{"compound": "Ti3P2Se", "space_group": "P63/mmc", "method": "r²SCAN", "bulk modulus [GPa]": 109}
{"compound": "Bi2Co4O9", "space_group": "Pbam", "method": "r2SCAN+U", "bulk modulus [GPa]": 109}
{"compound": "Ti2O2N", "space_group": "C2/c", "method": "r²SCAN", "bulk modulus [GPa]": 230}
{"compound": "PbReO3F3", "space_group": "R3", "method": "r2SCAN+rVV10", "bulk modulus [GPa]": 51}
{"compound": "Lu4HfTi3O14", "space_group": "Cm", "method": "r2SCAN+U", "bulk modulus [GPa]": 165}
{"compound": "BiCu3S4", "space_group": "Pmn21", "method": "r²SCAN", "bulk modulus [GPa]": 74}
{"compound": "Ta3CuAl2C", "space_group": "Fd-3m", "method": "r²SCAN", "bulk modulus [GPa]": 207}
{"compound": "TlNbI3Br3", "space_group": "R3", "method": "r2SCAN+rVV10", "bulk modulus [GPa]": 11}
{"compound": "TiSiO4", "space_group": "I41/amd", "method": "r2SCAN+U", "bulk modulus [GPa]": 246}
{"compound": "FeCoP2", "space_group": "Pmn21", "method": "r²SCAN", "bulk modulus [GPa]": 217}
{"compound": "Hg2Ni3SbO8", "space_group": "P43212", "method": "r2SCAN+U", "bulk modulus [GPa]": 151}
{"compound": "ThIrSb", "space_group": "Pnma", "method": "r²SCAN", "bulk modulus [GPa]": 136}
{"compound": "Al2N3H3", "space_group": "Cmc21", "method": "r²SCAN", "bulk modulus [GPa]": 65}
{"compound": "Ag2CdTiTe4", "space_group": "I-42m", "method": "r²SCAN", "bulk modulus [GPa]": 44}
{"compound": "ZnNi4O8", "space_group": "Imm2", "method": "r2SCAN+U", "bulk modulus [GPa]": 154}
{"compound": "TlBi3", "space_group": "R-3m", "method": "r2SCAN+rVV10", "bulk modulus [GPa]": 47}
{"compound": "Zn3Sn2P4Te", "space_group": "F222", "method": "r2SCAN+rVV10", "bulk modulus [GPa]": 71}
{"compound": "CaAl2O4", "space_group": "I-4", "method": "r²SCAN", "bulk modulus [GPa]": 79}
{"compound": "CuZn3C2", "space_group": "P3m1", "method": "r²SCAN", "bulk modulus [GPa]": 70}
{"compound": "TaWC2", "space_group": "P-6m2", "method": "r²SCAN", "bulk modulus [GPa]": 348}
{"compound": "BaCu14O8", "space_group": "F222", "method": "r2SCAN+U", "bulk modulus [GPa]": 90}
{"compound": "KSbP2S6", "space_group": "P21", "method": "r2SCAN+rVV10", "bulk modulus [GPa]": 19}
{"compound": "tetragonal perovskite RbTaO3", "space_group": "P4mm", "method": "r²SCAN", "bulk modulus [GPa]": 134}
{"compound": "Sb4Se5S", "space_group": "R-3m", "method": "r2SCAN+rVV10", "bulk modulus [GPa]": 36}
{"compound": "AgBi2InS5", "space_group": "C2/m", "method": "r²SCAN", "bulk modulus [GPa]": 48}
{"compound": "Mn5Ni", "space_group": "Amm2", "method": "r²SCAN", "bulk modulus [GPa]": 95}
{"compound": "TlIn3S3", "space_group": "Pnnm", "method": "r²SCAN", "bulk modulus [GPa]": 31}
{"compound": "C14 ScOs2", "method": "r²SCAN", "bulk modulus [GPa]": 252}
{"compound": "Mg4Ti3TaN8", "space_group": "R-3m", "method": "r²SCAN", "bulk modulus [GPa]": 221}
{"compound": "MgSc3N4", "space_group": "Pm-3m", "method": "r²SCAN", "bulk modulus [GPa]": 194}
{"compound": "Rh3Zn2Al", "space_group": "Cmmm", "method": "r²SCAN", "bulk modulus [GPa]": 203}
{"compound": "KSn2Br5", "space_group": "I4/mcm", "method": "r2SCAN+rVV10", "bulk modulus [GPa]": 17}